Computed values

Crystal & Functional & Remark & Dielectric film density [g/cm3] & High-frequency dielectric constant of the insulator \\
\hline
amorphous Al0.7Mg0.3O1.35 on monolayer WSe2 & r2SCAN & a learned potential made the glass; this method failed its lab check & 2.900 & 2.679 \\
SiGe/Ti0.9Zr0.1O1.71N0.19 interface & r2SCAN & a learned potential made the glass; this method failed its lab check & 3.597 & 5.009 \\
InAlAs2/Ti0.7Si0.3O2 interface & r2SCAN & a learned potential made the glass; this method failed its lab check & 2.544 & 3.260 \\
GaN/Sr0.7Ta0.3O1.45 interface & r2SCAN & a learned potential made the glass & 5.335 & 3.194 \\
GaN/Ti0.9Mg0.1O1.9 interface & r2SCAN & a learned potential made the glass & 3.285 & 4.474 \\
Si3Ge/Sr0.8Al0.2O1.1 interface & r2SCAN & a learned potential made the glass; this method failed its lab check & 4.175 & 3.142 \\
amorphous Ba0.8Ta0.2O1.3 on GaN & r2SCAN & a learned potential made the glass & 5.574 & 3.395 \\
1L-WSe2/Al0.6Sc0.4O0.91N0.39 interface & r2SCAN & a learned potential made the glass; this method failed its lab check & 3.260 & 3.901 \\
1L-WSe2/Al0.8Er0.2O1.5 interface & r2SCAN & a learned potential made the glass; this method failed its lab check & 4.313 & 2.882 \\
GaAs/Al0.6Nb0.4O1.9 interface & r2SCAN & a learned potential made the glass; this method failed its lab check & 3.545 & 3.342 \\
1L-WSe2/ScO0.91N0.39 interface & r2SCAN & a learned potential made the glass; this method failed its lab check & 3.646 & 5.119 \\
4H-SiC/CaO interface & r2SCAN & a learned potential made the glass & 2.974 & 3.377 \\
GaN/Sc0.7Hf0.3O1.65 interface & r2SCAN & a learned potential made the glass & 5.590 & 4.189 \\
InAs/Al0.6Sr0.4O1.3 interface & r2SCAN & a learned potential made the glass; this method failed its lab check & 3.455 & 2.726 \\
InGaAs2/Sc0.7Si0.3O1.65 interface & r2SCAN & a learned potential made the glass; this method failed its lab check & 3.206 & 3.405 \\
amorphous Al0.8Ca0.2O1.4 on GaN & r2SCAN & a learned potential made the glass & 2.839 & 2.676 \\
amorphous Sc0.7Zn0.3O1.35 on monolayer WS2 & r2SCAN & a learned potential made the glass; this method failed its lab check & 4.191 & 4.158 \\
GaN/Ti0.8Ga0.2O1.9 interface & r2SCAN & a learned potential made the glass & 3.468 & 4.238 \\
GaN/Al0.7Ta0.3O1.8 interface & r2SCAN & a learned potential made the glass & 4.653 & 3.093 \\
Ge/BNbO4 interface & r2SCAN & a learned potential made the glass; this method failed its lab check & 2.936 & 3.116 \\
GaN/Ti0.7Y0.3O1.85 interface & r2SCAN & a learned potential made the glass & 3.979 & 4.417 \\
Ga2AsSb/SrO interface & r2SCAN & a learned potential made the glass; this method failed its lab check & 4.264 & 3.365 \\
InP/Al2O3 interface & r2SCAN & a learned potential made the glass; this method failed its lab check & 3.015 & 2.713 \\
amorphous Al2O3 on SiGe & r2SCAN & a learned potential made the glass; this method failed its lab check & 3.015 & 2.713 \\